Calculated properties

- oxygen vacancy with added hydrogen and fluorine near the interface between amorphous SiO2 and amorphous InGaZnO4 (model 2), 0.4 angstroms inside the SiO2 (amorphous) from interface 1: HSE06 (remark: one site in one model; includes a wider rearrangement of the stack; its depth differs with its charge; not checked against measurements) passivation reaction energy (negative if exothermic) exchanging atoms with H2 molecules and F2 molecules (Fermi level at mid-gap of amorphous InGaZnO4) -7.00 eV, passivation reaction energy (negative if exothermic) from HF (Fermi level at mid-gap of amorphous InGaZnO4) -4.10 eV
- an O vacancy with added H and F near the interface of amorphous HfO2 on amorphous In2O3, 0.0 Å into the amorphous HfO2 from interface 1: r²SCAN (remark: one site in one model; a lower structure may be missing; not checked against measurements) passivation reaction energy (negative if exothermic) exchanging atoms with H2 molecules and F2 molecules (Fermi level at mid-gap of amorphous In2O3) -5.70 eV, passivation reaction energy (negative if exothermic) from HF (Fermi level at mid-gap of amorphous In2O3) -2.89 eV
- an O vacancy with added H and F near the interface of amorphous Al2O3 on amorphous InGaZnO4, 0.2 Å into the amorphous InGaZnO4 from interface 1: HISS (remark: one site in one model; a lower structure may be missing; not checked against measurements) passivation reaction energy (negative if exothermic) exchanging atoms with H2 molecules and F2 molecules (Fermi level at mid-gap of amorphous InGaZnO4) -5.10 eV, passivation reaction energy (negative if exothermic) from HF (Fermi level at mid-gap of amorphous InGaZnO4) -2.06 eV
- O vacancy with added H and F near the a-HfO2/a-InGaZn4O7 interface, 0.6 angstroms inside the InGaZn4O7 (amorphous) from interface 1: HISS (remark: one site in one model; a nearby site is lower; a lower state of another sort isn't counted; includes a wider rearrangement of the stack; a lower structure may be missing; not checked against measurements) passivation reaction energy (negative if exothermic) exchanging atoms with H2 molecules and F2 molecules (Fermi level at mid-gap of amorphous InGaZn4O7) -5.13 eV, passivation reaction energy (negative if exothermic) from HF (Fermi level at mid-gap of amorphous InGaZn4O7) -2.09 eV